## AlIrO₃ (space group P2₁/c)
DFT-r2SCAN results
crystal density: 9.01 g/cm^3
ΔE vs. competing phases: 92 meV atom⁻¹
E_coh: 5.84 eV/atom
D(EF): 0.26 per eV per atom